| Formula | Symmetry | Case | Theory | Substitutional energy [eV] |
|---|---|---|---|---|
| CaLaPt<sub>4</sub>Sn<sub>2</sub> | P-6m2, #187 | lead incorporated on the tin sublattice, 1 in 8 | MACE-MPA-0 (machine-learned potential) | 0.90 |